Calculated properties

DFT (PBEsol) run on TaW3Mo4 (space group Immm, No. 71) finished: volume per atom = 15.7 A^3/atom
MACE-MPA-0 (machine-learned potential) run on NbVN2 (space group Imm2, No. 44), (100) slab, 7.1 Å film finished: surface energy per unit area = 1.86 J/m^2
HISS+SOC run on BaIr2As2 (space group I4/mmm), (100) surface, 8.1 Å film finished: workfunction = 3.67 eV
DFT (PBEsol) run on RuPt2Al4 (space group R-3m, No. 166), (0001) slab, 13.7 Å film finished: surface energy per unit area = 1.65 J/m^2